* Nb8AlGaGe2 [P422]: r2SCAN+SOC energy of formation -0.38 eV/atom
* ordered In₁.₅Al₀.₅NAs [R3m, no. 160]: HSE06 energy of formation -0.01 eV/atom
* HgPb₃STe₃ [Amm2, no. 38]: r2SCAN energy of formation -0.42 eV/atom
* NiRuSc₂ [Fm-3m, no. 225]: HSE06 energy of formation -0.69 eV/atom